Simulation summary

r²SCAN molecular dynamics predicts that a struck Si lattice atom in Si [#227] ([1 -0.62 0.12] recoil in a 144-atom cell at 0 K, 4-fold Si coordination, launched 43° from the vector to a bonded neighbour, initial line of flight passing 1.0 Å from the Si atom 3.7 Å ahead) (remark: not checked against measurements; may be too low, as the damage wasn't relaxed; from the kinematics of one head-on collision with a free atom) has a minimum incident H ion energy to transfer the threshold displacement energy (any surviving defect) of 123 eV, a minimum incident He ion energy to transfer the threshold displacement energy (any surviving defect) of 37.6 eV, a minimum incident B ion energy to transfer the threshold displacement energy (any surviving defect) of 20.4 eV, a minimum incident F ion energy to transfer the threshold displacement energy (any surviving defect) of 17.0 eV, a minimum incident Ar ion energy to transfer the threshold displacement energy (any surviving defect) of 16.9 eV and a minimum incident As ion energy to transfer the threshold displacement energy (any surviving defect) of 20.7 eV.

r²SCAN molecular dynamics predicts that a struck N lattice atom in Si3N4 (β-Si3N4 structure, PKA off the threefold axes with 3 Si neighbors, 182-atom supercell, 0 K, recoil toward one neighbor at ~3° to that bond axis, 3° from the direction to a bonded neighbor, 90° from the c axis, impact parameter 0.1 Å with the Si atom 1.7 Å ahead) (remark: not checked against measurements; from the kinematics of one head-on collision with a free atom) has a minimum incident H ion energy to transfer the threshold displacement energy (any surviving defect) of 179 eV, a minimum incident He ion energy to transfer the threshold displacement energy (any surviving defect) of 64.8 eV, a minimum incident B ion energy to transfer the threshold displacement energy (any surviving defect) of 45.6 eV, a minimum incident F ion energy to transfer the threshold displacement energy (any surviving defect) of 45.8 eV, a minimum incident Ar ion energy to transfer the threshold displacement energy (any surviving defect) of 58.3 eV and a minimum incident As ion energy to transfer the threshold displacement energy (any surviving defect) of 84.4 eV.